Calculated properties

the reaction SiH3N(CH3)2* → SiH2N(CH3)2* + H* on Si-terminated PtSi(011) (axes b < a < c) precovered with 3.8 CH2CHCH2 per nm², 1.58 nm² cell
functional: harmonic transition-state theory on r2SCAN+rVV10//rev-vdW-DF2
remark: the same calculation in rev-vdW-DF2 missed its lab check on clean surfaces' barriers; any barrier to entering the layer is left out; may be too fast, as any rise to the separated fragments isn't counted
common logarithm of the reaction probability per surface collision from the gas phase at 300 °C, layer blocking not included: -5.4

bond-breaking step HCOOH* → CHOH* + oxygen adatom on molybdenum (110) with a preadsorbed N(CH₃)₂ density of 2.7 nm⁻², 1.12 nm² cell
functional: harmonic transition-state theory on rev-vdW-DF2
remark: this method missed its lab check on clean surfaces' barriers; the barrier may be too high, as the path starts above the reactants' lowest state; any barrier to entering the layer is left out
common logarithm of the reaction probability per surface collision from the gas phase at 300 °C, layer blocking not included: 0.0

the reaction Rh(acac)(cod)* → Rh(cod)* + acac* on Rh(111) precovered with 5.1 O per nm², 1.57 nm² cell, acac: acetylacetonate, cod: 1,5-cyclooctadiene
functional: harmonic transition-state theory on RPBE//rev-vdW-DF2
remark: DFT didn't follow the whole path; may be too fast, as any rise to the separated fragments isn't counted
common logarithm of the reaction probability per surface collision from the gas phase at 300 °C, layer blocking not included: -21.3

the reaction HCHO* → HCO* + H* on Ru(0001) precovered with 11.8 F per nm², 1.02 nm² cell
functional: harmonic transition-state theory on rev-vdW-DF2
remark: this method missed its lab check on clean surfaces' barriers; the barrier may be far too high, as the path may not begin at the reactant's lowest pose; any barrier to entering the layer is left out
common logarithm of the reaction probability per surface collision from the gas phase at 300 °C, layer blocking not included: -1.7

I transfer to the surface (MoI₄* → MoI₃* + I*) on the Si-terminated Mo₃Si(110) slab with a preadsorbed H layer of 14.8 atoms nm⁻², 1.35 nm² cell
functional: harmonic transition-state theory on rev-vdW-DF2
remark: this method missed its lab check on clean surfaces' barriers; the layer rearranges into a higher form than its reference, and a lower one may exist; may be too fast, as any rise to the separated fragments isn't counted
common logarithm of the reaction probability per surface collision from the gas phase at 300 °C, layer blocking not included: 0.0

the reaction CH3OH* → CH2OH* + H* on Ir(211) precovered with 1.8 CH2CHCH2 per nm², 1.09 nm² cell
functional: harmonic transition-state theory on RPBE//rev-vdW-DF2
remark: any barrier to entering the layer is left out
common logarithm of the reaction probability per surface collision from the gas phase at 300 °C, layer blocking not included: -8.8

dissociation of adsorbed SiH₃N(CH₃)₂ into adsorbed N(CH₃)₂ and SiH₃ on Si-terminated TaSi₂(101̄2) with 6.5 preadsorbed I atoms per nm², 1.53 nm² cell
functional: harmonic transition-state theory on RPBE//rev-vdW-DF2
remark: the surface itself rearranges; the layer rearranges into a higher form than its reference, and a lower one may exist; the search may have missed a lower arrangement of the layer; may be too fast, as any rise to the separated fragments isn't counted
common logarithm of the reaction probability per surface collision from the gas phase at 300 °C, layer blocking not included: -45.7

H transfer to the surface (SiH₂I₂* → SiHI₂* + H*) on the Si-terminated NbSi₂(101̄2) slab with a preadsorbed I layer of 5.2 atoms nm⁻², 1.53 nm² cell
functional: harmonic transition-state theory on RPBE//rev-vdW-DF2
remark: the surface itself rearranges; any barrier to entering the layer is left out
common logarithm of the reaction probability per surface collision from the gas phase at 300 °C, layer blocking not included: -16.9

dissociation of adsorbed AlI₃ into adsorbed AlI₂ and I on Al/Ir-terminated IrAl(110) with 9.8 preadsorbed F atoms per nm², 1.02 nm² cell
functional: harmonic transition-state theory on RPBE//rev-vdW-DF2
remark: the layer has a lower arrangement that the search missed; the barrier may be too high, as the path starts above the reactants' lowest state; the saddle has no imaginary mode on a rigid slab; the surface itself rearranges; the layer rearranges into a higher form than its reference, and a lower one may exist; the search may have missed a lower arrangement of the layer; may include a further rebuilding of the surface; may be too fast, as any rise to the separated fragments isn't counted
common logarithm of the reaction probability per surface collision from the gas phase at 300 °C, layer blocking not included: 0.0

reaction Al(CH3CH(CH2)CH3)3* → Al(CH3CH(CH2)CH3)2* + CH3CH(CH2)CH3* on Al/Ni-terminated NiAl(110) precovered with 2.4 Me-amd per nm², 1.64 nm² cell, Me-amd: N,N'-dimethylacetamidinate
functional: harmonic transition-state theory on rev-vdW-DF2
remark: this method missed its lab check on clean surfaces' barriers; the layer rearranges into a higher form than its reference, and a lower one may exist; any barrier to entering the layer is left out; may be too fast, as any rise to the separated fragments isn't counted
common logarithm of the reaction probability per surface collision from the gas phase at 300 °C, layer blocking not included: -9.8

dissociation of adsorbed Al(C₂H₅)₃ into adsorbed Al(C₂H₅)₂ and C₂H₅ on Al-terminated Al₃Ti(110) with 10.0 preadsorbed Cl atoms per nm², 1.4 nm² cell
functional: harmonic transition-state theory on optB88-vdW//rev-vdW-DF2
remark: the same calculation in rev-vdW-DF2 missed its lab check on clean surfaces' barriers; the layer has a lower arrangement that the search missed; the surface itself rearranges; may include a further rebuilding of the surface; no saddle was found on the path; may be too fast, as any rise to the separated fragments isn't counted
common logarithm of the reaction probability per surface collision from the gas phase at 300 °C, layer blocking not included: -0.3

dissociation of adsorbed Al(CH₃)₃ into adsorbed Al(CH₃)₂ and CH₃ on Al-terminated RuAl(100) with 14.9 preadsorbed F atoms per nm², 1.07 nm² cell
functional: harmonic transition-state theory on optB88-vdW//rev-vdW-DF2
remark: the same calculation in rev-vdW-DF2 missed its lab check on clean surfaces' barriers; the surface itself rearranges; any barrier to entering the layer is left out
common logarithm of the reaction probability per surface collision from the gas phase at 300 °C, layer blocking not included: -2.7

reaction Ni(EtCp)2* → Ni(EtCp)* + (EtCp)* on Ni/Si-terminated NiSi(111) precovered with 3.9 I per nm², 1.54 nm² cell
functional: harmonic transition-state theory on rev-vdW-DF2
remark: this method missed its lab check on clean surfaces' barriers; the barrier may be too high, as the path starts above the reactants' lowest state; any barrier to entering the layer is left out; may be too fast, as any rise to the separated fragments isn't counted
common logarithm of the reaction probability per surface collision from the gas phase at 300 °C, layer blocking not included: -5.2

reaction Ni(CH2CHCH2)(Cp)* → Ni(CH2CHCH)(Cp)* + H* on Ni-terminated δ-Ni2Si(100) (axes b < a < c) precovered with 3.8 Cl per nm², 1.05 nm² cell
functional: harmonic transition-state theory on rev-vdW-DF2
remark: this method missed its lab check on clean surfaces' barriers; the barrier may be too high, as the path starts above the reactants' lowest state; the layer rearranges into a higher form than its reference, and a lower one may exist; may be too fast, as any rise to the separated fragments isn't counted
common logarithm of the reaction probability per surface collision from the gas phase at 300 °C, layer blocking not included: 0.0

the reaction SiH4* → SiH3* + H* on Si-terminated tetragonal MoSi2(112) precovered with 6.5 Br per nm², 1.24 nm² cell
functional: harmonic transition-state theory on rev-vdW-DF2
remark: this method missed its lab check on clean surfaces' barriers; the layer has a lower arrangement that the search missed; the surface itself rearranges; the layer rearranges into a higher form than its reference, and a lower one may exist
common logarithm of the reaction probability per surface collision from the gas phase at 300 °C, layer blocking not included: -6.3

surface reaction SiH₃N(CH₃)₂_ad → SiH₂N(CH₃)₂_ad + H_ad on Si-terminated WSi₂(112) (tetragonal phase) in the presence of 12.9 coadsorbed O per nm², 1.24 nm² cell
functional: harmonic transition-state theory on rev-vdW-DF2
remark: this method missed its lab check on clean surfaces' barriers; the surface itself rearranges; may include a further rebuilding of the surface; any barrier to entering the layer is left out; may be too fast, as any rise to the separated fragments isn't counted
common logarithm of the reaction probability per surface collision from the gas phase at 300 °C, layer blocking not included: -5.3

AlH(CH₃)₂(ads) → Al(CH₃)₂(ads) + H(ads) on Al-terminated Al₃Ta(110), CH₃O-precovered at 8.6 nm⁻², 1.4 nm² cell
functional: harmonic transition-state theory on r2SCAN+rVV10//rev-vdW-DF2
remark: the same calculation in rev-vdW-DF2 missed its lab check on clean surfaces' barriers; the layer has a lower arrangement that the search missed; the surface itself rearranges; the layer rearranges into a higher form than its reference, and a lower one may exist; the barrier may be too low, as DFT didn't follow the whole path; any barrier to entering the layer is left out
common logarithm of the reaction probability per surface collision from the gas phase at 300 °C, layer blocking not included: -7.7

transfer of one iodine atom from AlI₃* to the surface, leaving AlI₂*, on Al₃Sc(111) (Al/Sc-terminated, 4.3 preadsorbed N(CH₃)₂/nm²), 1.16 nm² cell
functional: harmonic transition-state theory on r2SCAN+rVV10//rev-vdW-DF2
remark: the same calculation in rev-vdW-DF2 missed its lab check on clean surfaces' barriers; the layer rearranges into a higher form than its reference, and a lower one may exist; any barrier to entering the layer is left out; may be too fast, as any rise to the separated fragments isn't counted
common logarithm of the reaction probability per surface collision from the gas phase at 300 °C, layer blocking not included: -5.2

the reaction SiH2Cl2* → SiHCl2* + H* on Si-terminated C54-TiSi2(111) precovered with 10.3 CH3 per nm², 1.36 nm² cell
functional: harmonic transition-state theory on r2SCAN+rVV10//rev-vdW-DF2
remark: the same calculation in rev-vdW-DF2 missed its lab check on clean surfaces' barriers; the layer has a lower arrangement that the search missed; the surface itself rearranges; counts from the reactant's rearranged layer; may include a further rebuilding of the surface; the barrier may be too low, as DFT didn't follow the whole path
common logarithm of the reaction probability per surface collision from the gas phase at 300 °C, layer blocking not included: -17.7

CoH(PF₃)₄* → CoH(PF₃)₃* + PF₃* on the (100) face of CoSi, Co/Si-terminated, with 2.6 N(CH₃)₂ nm⁻² preadsorbed, 1.56 nm² cell
functional: harmonic transition-state theory on r2SCAN+rVV10//rev-vdW-DF2
remark: the same calculation in rev-vdW-DF2 missed its lab check on clean surfaces' barriers; the energy of spin polarization is rev-vdW-DF2's; only an estimate, as no saddle converged; the slab's lower magnetic state isn't used; may be too fast, as any rise to the separated fragments isn't counted
common logarithm of the reaction probability per surface collision from the gas phase at 300 °C, layer blocking not included: -9.0

surface reaction SiH₃CH₃* → SiH₂CH₃* + H* over MnP-structured RhSi(011), Si-terminated, axes b < a < c, with a preadsorbed F density of 10.1 per nm², 1.58 nm² cell
functional: harmonic transition-state theory on RPBE//rev-vdW-DF2
remark: the layer has a lower arrangement that the search missed; the surface itself rearranges; counts from the reactant's rearranged layer; may include a further rebuilding of the surface; the barrier may be too low, as DFT didn't follow the whole path; any barrier to entering the layer is left out
common logarithm of the reaction probability per surface collision from the gas phase at 300 °C, layer blocking not included: -7.9

reaction AlI3* → AlI2* + I* on Al-terminated θ-CuAl2(001) precovered with 3.8 (Cp) per nm², 1.83 nm² cell
functional: harmonic transition-state theory on RPBE//rev-vdW-DF2
remark: the search may have missed a lower arrangement of the layer; no saddle, and the path may rise further; may be too fast, as any rise to the separated fragments isn't counted
common logarithm of the reaction probability per surface collision from the gas phase at 300 °C, layer blocking not included: -23.9